{"formula": "CrPt2Al", "sg": "P4/mmm", "case": "neutral Al-on-Cr antisite, 32-atom cell", "xc": "r2SCAN+rVV10", "density of states within about 0.4 eV of the Fermi level [states/eV per atom]": 0.414, "spin polarisation near the Fermi level [%]": 36.06, "net spin moment of the cell [μB]": 27.73, "largest spin moment on one atom [μB]": 3.531}
{"formula": "211 MAX phase Nb2AlC", "case": "Cd substituting for Al (CdAl), on 1 of 8 sublattice sites", "xc": "r2SCAN+SOC", "density of states within about 0.4 eV of the Fermi level [states/eV per atom]": 0.364}
{"formula": "SnPtGe", "sg": "F-43m", "case": "neutral Ge-on-Sn antisite (GeSn), 24-atom host supercell", "xc": "rSCAN", "density of states within about 0.4 eV of the Fermi level [states/eV per atom]": 0.366}
{"formula": "Hf2TaS3Te3", "case": "Sb substituting for Te (SbTe) (site 2 of 3) in a sheet, on 1 of 9 sublattice sites", "xc": "r2SCAN", "density of states within about 0.4 eV of the Fermi level [states/eV per atom]": 0.358}
{"formula": "Ruddlesden-Popper Ba2ZrO4", "case": "Lu substituting for Ba (LuBa), on 1 of 10 sublattice sites", "xc": "BLYP", "remark": "doubtful", "net spin moment of the cell [μB]": 0.006, "largest spin moment on one atom [μB]": 0.001}
{"formula": "LaFeAl2O6", "sg": "R3", "case": "neutral Al vacancy (site 2 of 2), 40-atom cell, from the pure elements", "xc": "r2SCAN", "remark": "not the ground state; doubtful", "formation energy [eV]": 10.19}
{"formula": "AgSn", "sg": "I4/m", "case": "(101) surface, 8.9-Å-thick slab", "xc": "HSE12s", "calculated band gap [eV]": 0.00}
{"formula": "Cd5ZnS3Se3", "sg": "P3m1", "case": "neutral Cd vacancy (site 2 of 5), 36-atom cell, from the pure elements", "xc": "LDA", "remark": "doubtful: it includes the strain energy of another functional's geometry", "formation energy [eV]": 3.60}
{"formula": "Zr2MnZn", "sg": "P4/mmm", "case": "neutral Zr-on-Zn antisite (ZrZn), 32-atom host supercell", "xc": "HSE06", "density of states within about 0.4 eV of the Fermi level [states/eV per atom]": 0.642}
{"formula": "LaTa2Ru3", "sg": "P4/mmm", "case": "(110) surface, 6.6-Å-thick slab", "xc": "TM", "work function [eV]": 3.84}
{"formula": "RuCuCo2Al4", "sg": "I4/mmm", "case": "neutral Cu-on-Ru antisite (CuRu), supercell size: 32 atoms, reference: pure elements", "xc": "vdW-DF2", "formation energy [eV]": 1.11}
{"formula": "Bi2WO6", "sg": "P42/mnm", "case": "neutral H at an interstitial site (H_{i}), 36-atom host supercell", "xc": "HLE16", "remark": "doubtful: differences from other cells or methods may come from unequal k-meshes, smearings or other settings", "largest spin moment on one atom [μB]": 0.420}
{"formula": "Hf2Co12Si7", "sg": "P-6", "xc": "HSE06", "calculated gap between filled and empty levels [eV]": 0.000}
{"formula": "Sc4Ru2GaSn", "sg": "R-3m", "case": "neutral Sc-on-Ga antisite (ScGa), 32-atom host supercell", "xc": "r2SCAN", "mean outward shift of the defect site's first shell of neighbours [Å]": 0.075, "largest shift of a host atom [Å]": 0.076}
{"formula": "BaTiO3", "sg": "P21/m", "case": "Sc substituting for Ba, 1 in 6", "xc": "MACE-MPA-0 (machine-learned potential)", "substitution energy [eV]": -0.82}
{"formula": "TaW4Mo", "sg": "P21/m", "case": "neutral W vacancy defect (VW) (next to 3 Mo and 5 W), 24-atom host supercell", "xc": "PBEsol", "density of states within about 0.4 eV of the Fermi level [states/eV per atom]": 0.606}
{"formula": "Hf3Ru4Al", "sg": "R-3m", "case": "neutral Ru vacancy defect (VRu) (14-fold site), supercell size: 32 atoms, reference: pure elements", "xc": "HSE06", "remark": "doubtful: it includes the strain energy of another functional's geometry", "formation energy [eV]": 3.29}
{"formula": "YCuIn5", "sg": "P4/mmm", "case": "neutral Y interstitial, 28-atom cell, from the pure elements", "xc": "AM05", "remark": "doubtful: it includes the strain energy of another functional's geometry", "formation energy [eV]": -0.82}
{"formula": "Sr2SiO4", "sg": "Fddd", "case": "(001) surface, 6.4-Å-thick slab", "xc": "PBEsol", "ionization energy [eV]": 5.83}
{"formula": "TiAl3Cu12", "sg": "Fmm2", "xc": "PET-MAD-S 1.6 (machine-learned potential)", "volume [Å³/atom]": 12.2}
{"formula": "TiAu4", "sg": "C2/m", "xc": "LDA", "density of states within about 0.4 eV of the Fermi level [states/eV per atom]": 0.739}
{"formula": "CaAu2In", "sg": "P63/mmc", "xc": "PBEsol", "elastic constant C33 [GPa]": 127.9, "elastic constant C44 [GPa]": 32.64, "Poisson's ratio (Hill average)": 0.327, "longitudinal speed of sound in a polycrystal [km/s]": 3.429, "transverse speed of sound in a polycrystal [km/s]": 1.738, "elastic Debye temperature [K]": 208.2}
{"formula": "ZrTa2WC4", "sg": "I-4m2", "case": "neutral Zr vacancy defect (VZr), supercell size: 32 atoms, reference: pure elements", "xc": "PET-OMat-S (machine-learned potential)", "formation energy [eV]": 4.27}
{"formula": "Ti6Si2C", "sg": "P-62m", "xc": "MACE-MPA-0 (machine-learned potential)", "elastic Debye temperature [K]": 544.7}
{"formula": "VO3", "sg": "C2/m", "case": "N substituting for O (site 4 of 6), 1 in 24", "xc": "rVV10", "largest spin moment on one atom [μB]": 0.575}
{"formula": "β-PbO2", "sg": "P42/mnm", "case": "Rh substituting for Pb (RhPb), on 1 of 8 sublattice sites", "xc": "r2SCAN", "remark": "doubtful", "substitution energy [eV]": 0.74}
{"formula": "Ni3CuAl4", "sg": "Im-3m", "case": "neutral Cu-on-Al antisite (CuAl), 32-atom host supercell", "xc": "r2SCAN", "density of states within about 0.4 eV of the Fermi level [states/eV per atom]": 0.362}
{"formula": "ordered Ta2W0.5Mo2.5", "sg": "P4/mmm", "xc": "MACE-MPA-0 (machine-learned potential)", "bulk modulus [GPa]": 290}
{"formula": "SnGeS3", "sg": "P21/c", "case": "sheet, 1 layer", "xc": "rev-vdW-DF2", "electron affinity [eV]": 3.98}
{"formula": "ZrRuPdGa", "sg": "I-4m2", "xc": "HSEsol", "calculated band gap [eV]": 0.00}
{"formula": "SrCuTeF", "sg": "P4/nmm", "case": "Sb substituting for Te (SbTe), on 1 of 8 sublattice sites", "xc": "HISS", "remark": "doubtful", "net spin moment of the cell [μB]": 1}
{"formula": "ZrAgAl", "sg": "P-62m", "case": "(10-10) surface, 17.6-Å-thick slab", "xc": "PBEsol", "surface energy [J/m2]": 1.95}